Crystal & System & Method & Remark & Result \\
\hline
alpha-quartz SiO2 & Mg-on-Si substitution, most stable geometry for each charge state & HSEsol & not checked against measurements & relaxation volume (charge -1, Fermi level at the valence band top) 13.2 Å³; relaxation volume (charge -1, Fermi level at the conduction band bottom) -3.4 Å³ \\
(Al, Ta) co-doped anatase TiO2 (1 Al_Ti + 1 Ta_Ti in 16 f.u.) & Pmm2 symmetry, lowest in energy of the configurations tested, relaxed at zero stress & r2SCAN+rVV10 & not checked against measurements & mean bond length of Ti 1.944 Å; shortest bond of Ti 1.888 Å; effective coordination number of Ti 5.9; largest displacement of Ti from its ideal site 0.09 Å; mean bond length of Al 1.911 Å; shortest bond of Al 1.897 Å \\
AlN (wurtzite), Ca content 8.33% and Hf content 8.33% of cation sites & (0001) growth plane, -3% biaxial strain, one quasi-random Al40Ca4Hf4N48 simulation cell, free of domain walls & r2SCAN+rVV10 & this method missed its lab check & piezoelectric constant d33,f of a clamped film (along its normal) 2.90 pm/V \\
Cl_O defect in a-In-Ga-O (In/Ga = 3/1) & O site, originally CN = 3 with r(O–Ga) = 1.84, 1.88 Å and r(O–In) = 2.18 Å, E_C − E_F = 0, w.r.t. ½Cl2 and ½O2 & DD-PBE0 & a learned potential made the glass; not checked against measurements; one site in one model & formation energy (charge +1) 2.57 eV \\
Cu2O(100) with 5.6 bridging OH per nm² (a model of copper's native oxide) & reaction [C2H5O]* + MoCl5 → Cl* + [C2H5O]MoCl4 at a full inhibitor layer of ethanol (bound by EtOH + OH* → C2H5O* + H2O; 5.6 per nm²), less one molecule per cell,, 1.43 nm² cell, gas at 10 Pa & transition-state theory on HSE06-D3(BJ)//r2SCAN+rVV10 & not checked against measurements; from a constrained structure, not a true saddle; its electronic state is in doubt; with estimated vibrations & Arrhenius activation energy of the reaction from the adsorbed state (400 °C) 0.87 eV; log10 of the rate constant of the reaction from the adsorbed state in s⁻¹ (400 °C) 7.0; log10 of the reaction probability per collision (400 °C) 0.0 \\
amorphous InGaZnO_x (In/Ga/Zn molar ratio 5/1/3) & In atom (neighbours O at 2.09, 2.22, 2.24, 2.30 and 2.45 Å; H at 1.79 Å; nearest metal In at 3.11 Å; 1.79 Å from the defect) at an O vacancy holding two H (charge 0; as two H on metals; the missing O was bonded to 3 In and 1 Zn; nearest metals In at 2.0 Å, In at 2.5 Å, Zn at 2.5 Å, In at 2.7 Å and In at 2.8 Å) & HSE06 on r2SCAN geometries & such values missed their lab check, which had only other elements; a learned potential made the glass; includes a lasting rearrangement of the glass & quadrupole coupling C_Q of ¹¹⁵In -399 MHz; field-gradient asymmetry η 0.29 \\
OH-terminated disordered RuO2 layer on Ru(0001) at 3.8 OH/nm², modelling native ruthenium oxide & reaction RuO4 → RuO3* + O*, 1.57 nm² supercell, gas pressure 10 Pa & transition-state theory on r2SCAN+rVV10 & this method missed its lab check on sticking probabilities; a structure isn't fully relaxed; includes a rearrangement of the surface; its electronic state is in doubt; one patch of a glass that a learned potential made; with estimated vibrations & log10 of the prefactor of the reaction from the adsorbed state in s⁻¹ (250 °C) 13.6; log10 of the rate constant of the reaction from the adsorbed state in s⁻¹ (250 °C) 5.8 \\
CH3NH2 on Hf/N-terminated HfN(100) & - & detailed balance with unit sticking on RPBE//rev-vdW-DF2 & the same calculation in rev-vdW-DF2 missed its lab check on binding energies; the program warned about an electronic state & log10 of the desorption rate constant in s⁻¹ (200 °C) 11.4; log10 of the desorption rate constant in s⁻¹ (300 °C) 12.2; log10 of the desorption rate constant in s⁻¹ (400 °C) 12.7 \\
amorphous InGaZnO4 of low density (4.75 g/cm³) & O atom (neighbours Zn at 1.97 Å (which has 5 O), Zn at 2.02 Å (4 O), In at 2.15 Å (5 O), In at 2.23 Å (6 O)), defect-free, quenched sample 2, 1 eV broadening, energy scale calibrated to ZnO's measured peak & r2SCAN with a full core hole & not checked against measurements; a learned potential made the glass & peak cross-section of the O K-edge absorption (1st of 2 peaks) 0.90 Mb; peak cross-section of the O K-edge absorption (2nd of 2 peaks) 0.76 Mb \\
wurtzite ZnO with Mg on 25% of the cation sites & stress-free, one quasi-random Zn36Mg12O48 cell, single domain & DFT-r2SCAN & not checked against measurements & piezoelectric constant e33 1.35 C/m²; piezoelectric constant e31 -0.63 C/m²; piezoelectric constant e15 -0.47 C/m²; piezoelectric constant e31,f of a clamped film -1.34 C/m² \\
native oxide of Co metal (wurtzite CoO(0001) model, 5.7 bridging OH groups per nm²) & reaction OH* + aniline → NHPh* + H2O, 1.40 nm² supercell, gas pressure 10 Pa & transition-state theory on rev-vdW-DF2//r2SCAN+rVV10 & this method missed its lab check on sticking probabilities; this method nearly closes the oxide's gap & log10 of the reverse rate constant in s⁻¹ (250 °C) 12.9; log10 of the reaction probability per collision (250 °C) -1.2 \\
bare m-ZrO2(-111) surface & ordered monolayer of the phosphonic acid C6H7O3P (R-PO(OH)2 → RPO3H* + H*, R = phenyl, H* on a surface anion) & rev-vdW-DF2 & this kind of calculation missed its lab check; at one density or more, protons moved, so the layer isn't quite the equation's product & packing density with the lowest energy per molecule (out of 2.25 and 4.51) 2.25 molecules/nm² \\